Computed values

compound; symmetry; theory; real permittivity ε′ at 633 nm; imaginary part of the dielectric function at 633 nm
Zn7Al2; P-31m; r2SCAN meta-GGA; -32; 9.5
Sr3CrN3; P63/m; r2SCAN meta-GGA; 7.1; 3.5
tetragonal CeTcIrSi₂; I4̄m2; r2SCAN meta-GGA; 5.8; 16
tetragonal ScMg₄Pt₅; P4/mmm; r2SCAN meta-GGA; -13; 16